First-principles data

Compound  Theory  Remark  Interstitial B hop barrier [eV]
bulk diffusion of B in Rh  r2SCAN+rVV10  the same calculation in r2SCAN missed its lab check  2.23